Simulation summary

Calculations on Mo (bcc) sigma-5 (210)[001] symmetric tilt boundary containing Se (substituting for Mo 0.3 Å from the boundary plane, one solute atom per 0.89 nm²) with r²SCAN (remark: this method missed its lab check) yield a dopant or impurity segregation energy, bulk Mo substitutional site as zero (negative if trapped) of -1.87 eV.